Simulation summary

- Cd1 S2 Sc1 [#166]: PET-OMAD-S (machine-learned potential) lowest q = 0 optical phonon frequency ν_opt (minus sign if imaginary) 72.81 cm-1
- ordered Hg0.8Zn0.2Se0.4Te0.6 [#160]: PET-OMat-S+D3(BJ) (machine-learned potential) bulk elastic modulus 43 GPa
- Al1 Co3 [#225]: MACE-MPA-0 (machine-learned potential) volume per atom 12 Å^3/atom
- Cr6 N2 Pd1 Pt1 [#225], shear strain of +4.5% between the [001] and [110] directions: SevenNet-l3i5 (machine-learned potential) lowest q = 0 optical phonon frequency ν_opt (minus sign if imaginary) -132.5 cm-1
- Mo2 Ta2 W3 [#166]: r²SCAN resistivity ρ at 300 K 6 micro-ohm cm
- Cu8 Ga1 [#139]: DFT-LDA calculated band gap Eg 0.0 eV
- ordered Cd0.2Zn0.8S0.4Te0.6 [#160]: r²SCAN conduction-band effective mass 0.16 m0
- Co3 Fe2 Mn1 [#123], +2.4% isotropic strain within the (110) plane: HISS electronic density of states near the Fermi level (within about 0.2 eV) 0.244 states/eV per atom, spin polarization near EF -24.65 %, maximum local spin moment 3.959 μB, energy relative to the unstrained structure 11.65 meV/atom, average in-plane stress (tensile positive) 6.296 GPa
- GeSe2O6 [P21/c], +1% biaxial strain in the (100) plane, other dimensions held: r²SCAN average nearest-neighbor distance ⟨dNN⟩ 1.735 Å, min. O–1NN distance 1.711 Å, longest O–neighbour distance in the first coordination sphere 1.898 Å
- Pt1 Rh2 Zn3 Zr3 [#189], same cell size and shape as Zr3PtNi2Zn3: TM electronic density of states near the Fermi level (within about 0.2 eV) 0.671 states/eV per atom
- Bi1 Co1 S4 [#12]: vdW-DF2 heat of formation -0.3 eV/atom
- Ca3 Cu2 Mg1 [#123]: r²SCAN heat of formation 0.0 eV/atom
- Ca3BeN2O [P4/mmm]: r²SCAN calculated band gap Eg 1.7 eV
- C3 Ti1 V1 W1 [#156], +0.5% isotropic strain within the (10-10) plane: PET-OMAD-S (machine-learned potential) energy relative to the unstrained structure 0.685 meV/atom, average in-plane stress (tensile positive) 2.365 GPa
- Ag1 S1 Se1 Y1 [#156], +1% isotropic strain within the (0001) plane: MS-B86bl energy relative to the unstrained structure 1.404 meV/atom, average in-plane stress (tensile positive) 0.970 GPa
- K1 Na2 Rb1 S3 Se1 Zr1 [#8]: r²SCAN heat of formation -1.5 eV/atom
- beta-beryllium oxide: Tersoff (force field) E − EZB 162.8 meV/atom
- Mg6 O8 Sn1 [#225]: GGA-PBEsol (remark: doubtful) directionally averaged hole effective mass (harmonic mean) 1.560 m0
- L10 TaIr, uniaxially strained by +1.5% along [100]: GGA-PBEsol lowest q = 0 optical phonon frequency ν_opt (minus sign if imaginary) 123.6 cm-1
- In1 Pd1 Pt1 Sc1 [#216]: DFT-LDA electronic density of states near the Fermi level (within about 0.2 eV) 0.462 states/eV per atom, average Fermi velocity 6.654 10⁵ m/s
- Lu2 Ni3 Rh1 [#166]: vdW-DF-cx heat of formation -0.6 eV/atom
- ordered Ga0.6Al0.4P0.4Sb0.6 [#160], -0.5% isotropic strain within the (0001) plane: HSE out-of-plane strain ε⊥ for the (0001) orientation 0.231 %
- Hf4 Si4 Ta1 Ti1 [#83]: PET-OMat-S (machine-learned potential) heat of formation -0.8 eV/atom
- Ba3 S1 Se2 [#71]: HSE calculated direct band gap 3.043 eV